We ran transition-state theory on rev-vdW-DF2//r2SCAN+rVV10 on trimethoxy(propyl)silane adsorbed on amorphous SiO₂ surface with an OH density of 4.1 nm⁻² (1.45 nm² cell) (remark: not checked against measurements; one patch of a glass that a learned potential made; the slab has a lower form) and found that its kB T² d ln k_des/dT for molecular desorption at 250 °C is 1.25 eV, its log10 of the molecular desorption rate constant in s⁻¹ at 150 °C is 5.6, its log10 of the molecular desorption rate constant in s⁻¹ at 250 °C is 8.5, its log10 of the molecular desorption rate constant in s⁻¹ at 350 °C is 10.4 and its log10 of the molecular desorption rate constant in s⁻¹ at 450 °C is 11.8.